formula; symmetry; system; theory; result; measured
YO2; P42/mnm; -; r2SCAN meta-GGA; "R(589 nm) 61.45 %; RI at 589 nm 0.341; 589 nm extinction coefficient 1.318; RI at 193 nm 2.020; 193 nm extinction coefficient 0.035"; -
Cd2Hg2Se3Te; P3m1; -; WC; "R(589 nm) 29.79 %; RI at 589 nm 3.225; 589 nm extinction coefficient 0.723; RI at 193 nm 1.741; 193 nm extinction coefficient 1.896"; -
PbAl2SnO6; Amm2; -; HSE06+BSE; "R(589 nm) 17.48 %; RI at 589 nm 2.437"; -
BiAsSb2S3Te3; Pm; -; r2SCAN+D3(BJ); "R(589 nm) 53.92 %; RI at 589 nm 5.146; 589 nm extinction coefficient 2.627; RI at 193 nm 1.015; 193 nm extinction coefficient 1.607"; -
Nb4GaC2P; P-6m2; external pressure of 3 GPa; r2SCAN meta-GGA; "R(589 nm) 48.24 %; RI at 589 nm 3.642; 589 nm extinction coefficient 2.568; RI at 193 nm 2.314; 193 nm extinction coefficient 2.323"; -
SrMg2Ni; Cmcm; -; GGA-PBEsol; "R(589 nm) 62.05 %; RI at 589 nm 2.092; 589 nm extinction coefficient 3.534; RI at 193 nm 0.768; 193 nm extinction coefficient 1.229"; -
In2Al2PAs3; Cmmm; -; GGA-PBEsol; "R(589 nm) 53.85 %; RI at 589 nm 5.300; RI at 193 nm 1.004; 193 nm extinction coefficient 2.492"; -
Mo4NiGaC2; P-6m2; -; GGA-PBEsol; "R(589 nm) 57.27 %; RI at 589 nm 3.575; RI at 193 nm 2.061; 193 nm extinction coefficient 2.414"; -
Cd2Bi2O7; C2/m; -; GGA-PBEsol; "R(589 nm) 21.57 %; RI at 589 nm 2.092; 589 nm extinction coefficient 1.053; RI at 193 nm 1.877; 193 nm extinction coefficient 0.853"; -
CsCl-type TiRu; -; uniaxial strain ε = -1.5% along [111]; r2SCAN meta-GGA; "R(589 nm) 59.46 %; 589 nm extinction coefficient 3.376; RI at 193 nm 0.856"; -
Mn4CoAl5; P4/mmm; under biaxial strain of +1% in the (001) plane, other dimensions fixed; r2SCAN meta-GGA; "R(589 nm) 48.46 %; RI at 589 nm 2.700; 589 nm extinction coefficient 2.695; RI at 193 nm 1.985; 193 nm extinction coefficient 2.346"; -
TiNb2MoO6; R3; on the lattice of TiV2MoO6; GGA-PBEsol; "R(589 nm) 46.01 %; RI at 589 nm 3.009; 589 nm extinction coefficient 2.494; RI at 193 nm 2.000; 193 nm extinction coefficient 0.994"; -
Al4CO4; Cmc2_1; +4.5% [010]/[100] shear strain; G0W0+BSE; "R(589 nm) 8.763 %; RI at 589 nm 1.841"; unstrained Al4CO4 (orthorhombic): refractive index = 1.985 (at 589 nm, least principal value)
Ni2In; Cmcm; -; r2SCAN meta-GGA; "R(589 nm) 55.93 %; RI at 589 nm 1.852; 589 nm extinction coefficient 2.945; RI at 193 nm 1.381; 193 nm extinction coefficient 2.275"; -
TiMoTaC3; C2/c; -; r2SCAN meta-GGA; "R(589 nm) 42.16 %; RI at 589 nm 2.528; 589 nm extinction coefficient 2.244; RI at 193 nm 2.061; 193 nm extinction coefficient 2.330"; -
Hf2ZrSiS8; P-42m; -; HSE12s; "R(589 nm) 30.62 %; RI at 589 nm 3.395; 589 nm extinction coefficient 0.508; RI at 193 nm 2.059; 193 nm extinction coefficient 2.244"; -